{"compound": "YSeI", "space_group": "Pmmn", "method": "r2SCAN+rVV10", "mean atomic volume [Å³/atom]": 35.1}
{"compound": "SrNiAl4", "space_group": "Cmcm", "method": "r2SCAN meta-GGA", "mean atomic volume [Å³/atom]": 18.6}
{"compound": "V₅Si₄", "space_group": "Pnma", "method": "r2SCAN meta-GGA", "bulk modulus B [GPa]": 162}
{"compound": "Co₈Ni₃", "space_group": "C2/m", "method": "r2SCAN meta-GGA", "magnetic moment per atom [μB/atom]": 1.52}
{"compound": "HgCd3Se4", "space_group": "P-4m2", "method": "DFT (PBEsol)", "remark": "63% if the elements aren't told apart", "Wulff area ratio A_{hkl}/A_total for the dominant form [%]": 38}
{"compound": "Nb36ZnGa17C18", "space_group": "P-6m2", "method": "r2SCAN meta-GGA", "calculated band gap [eV]": 0.00}
{"compound": "YZr₄N₄", "space_group": "C2/m", "system": "neutral V_{N}, N-rich", "method": "r2SCAN meta-GGA", "E_form [eV]": 4.02}
{"compound": "iridarsenite (IrAs2)", "space_group": "P21/c", "system": "face: (0 0 1)", "method": "a search for surface states (r2SCAN+rVV10)", "calculated energy range of the band gap covered by surface states [eV]": 0.92}